Task: estimate the r2SCAN meta-GGA result for Rh incorporated on the Cu sublattice in infinite-layer CaCuO2 (1 out of 8) (remark: doubtful).
Answer: near-Fermi-level density of states (DOS, window half-width ≈ 0.4 eV) 0.149 states/eV per atom, spin polarization ratio near the Fermi energy -58.63 % and total magnetization of the cell 2.041 Bohr magnetons

Q: What does r2SCAN meta-GGA give for LaYRu4 [F-43m]?
A: The near-Fermi-level density of states (DOS, window half-width ≈ 0.4 eV) is 1.267 states/eV per atom.

Q: What does r2SCAN meta-GGA give for a neutral Cu monovacancy in AuCu [#51] (32 atoms per supercell)?
A: The near-Fermi-level density of states (DOS, window half-width ≈ 0.4 eV) is 0.269 states/eV per atom.

Q: What does HSE06 hybrid DFT give for PdAl2 [#225] (remark: doubtful)?
A: The near-Fermi-level density of states (DOS, window half-width ≈ 0.4 eV) is 0.284 states/eV per atom.

Task: estimate the rVV10 result for Cu incorporated on the Te sublattice in hexagonal GaTe (1 out of 16).
Answer: near-Fermi-level density of states (DOS, window half-width ≈ 0.4 eV) 0.129 states/eV per atom

Task: estimate the r2SCAN meta-GGA result for La2Cu3AuAs4 [#115] (remark: doubtful).
Answer: near-Fermi-level density of states (DOS, window half-width ≈ 0.4 eV) 0.195 states/eV per atom

Q: What does optB88-vdW give for Ca2Pt3InGa4 [#21]?
A: The near-Fermi-level density of states (DOS, window half-width ≈ 0.4 eV) is 0.451 states/eV per atom.

Q: What does HSE06 hybrid DFT give for ordered Zr0.5Ti0.5B2 [#191]?
A: The near-Fermi-level density of states (DOS, window half-width ≈ 0.4 eV) is 0.106 states/eV per atom.

Q: What does MS2 give for FeNiRh4S8 [#216]?
A: The near-Fermi-level density of states (DOS, window half-width ≈ 0.4 eV) is 0.498 states/eV per atom.

Task: estimate the DFT (PBEsol) result for a neutral Rh monovacancy (site 1 of 3) in CaY2Rh9 [#12] (36 atoms per supercell).
Answer: near-Fermi-level density of states (DOS, window half-width ≈ 0.4 eV) 1.028 states/eV per atom

Task: estimate the DFT (PBEsol) result for Ni2AuCu8 [C2/m].
Answer: near-Fermi-level density of states (DOS, window half-width ≈ 0.4 eV) 0.519 states/eV per atom, G_Hill 58.72 GPa, E_VRH 158.9 GPa, Voigt-Reuss-Hill Poisson ratio ν_VRH 0.353, isotropic aggregate VP 4.924 km/s and polycrystalline transverse sound velocity 2.349 km/s

Q: What does v2-sregTM give for Pt incorporated on the Ir sublattice in SrLaIr [#11] (1 out of 8)?
A: The near-Fermi-level density of states (DOS, window half-width ≈ 0.4 eV) is 0.600 states/eV per atom.

Task: estimate the DFT (PBEsol) result for Co7Pd [#187].
Answer: near-Fermi-level density of states (DOS, window half-width ≈ 0.4 eV) 0.916 states/eV per atom, spin polarization ratio near the Fermi energy -53.53 % and largest atomic spin magnetic moment 1.708 Bohr magnetons

Task: estimate the HSE06 hybrid DFT result for Cd substituting for Al (12-fold site) in Co5Al6 [C2/m] (1 in 18).
Answer: near-Fermi-level density of states (DOS, window half-width ≈ 0.4 eV) 0.261 states/eV per atom

Q: What does optB88-vdW give for Ti2Co3Si [#194]?
A: The near-Fermi-level density of states (DOS, window half-width ≈ 0.4 eV) is 1.061 states/eV per atom.

Q: What does r2SCAN+SOC give for La2Au4ZnGa3 [#21]?
A: The near-Fermi-level density of states (DOS, window half-width ≈ 0.4 eV) is 0.518 states/eV per atom.

Task: estimate the HSE06 hybrid DFT result for Sc5Pd2As [Fmmm].
Answer: near-Fermi-level density of states (DOS, window half-width ≈ 0.4 eV) 0.539 states/eV per atom

Q: What does r2SCAN+SOC give for Ga incorporated on the Pt sublattice in tetragonal Pt2Si (x_Ga = 6.25%)?
A: The near-Fermi-level density of states (DOS, window half-width ≈ 0.4 eV) is 0.341 states/eV per atom.

Task: estimate the DFT (PBEsol) result for Pd4AuCu3 [#123].
Answer: near-Fermi-level density of states (DOS, window half-width ≈ 0.4 eV) 0.902 states/eV per atom

Task: estimate the r2SCAN+SOC result for neutral Ba on the Sr site in ordered Ba0.5Sr0.25Ca0.25 [#216] (32 atoms per supercell).
Answer: near-Fermi-level density of states (DOS, window half-width ≈ 0.4 eV) 1.399 states/eV per atom

Task: estimate the r2SCAN meta-GGA result for Si substituting for Ge in BaIn4Ge2 [P42/mnm] (1 in 8).
Answer: near-Fermi-level density of states (DOS, window half-width ≈ 0.4 eV) 0.446 states/eV per atom

Q: What does HSE06 hybrid DFT give for substitutional Cr (11-fold site) in ω-Ti (1 out of 36)?
A: The near-Fermi-level density of states (DOS, window half-width ≈ 0.4 eV) is 0.675 states/eV per atom.

Task: estimate the DFT (PBEsol) result for Ba2YS3 [#12].
Answer: near-Fermi-level density of states (DOS, window half-width ≈ 0.4 eV) 0.306 states/eV per atom, G_Hill 35.19 GPa, E_VRH 88.59 GPa, Voigt-Reuss-Hill Poisson ratio ν_VRH 0.259, isotropic aggregate VP 4.781 km/s and polycrystalline transverse sound velocity 2.728 km/s

Q: What does HSEsol give for In substituting for Nb (site 1 of 2) in Nb2W3Si3C8 [P3m1] (25% In)?
A: The near-Fermi-level density of states (DOS, window half-width ≈ 0.4 eV) is 0.304 states/eV per atom.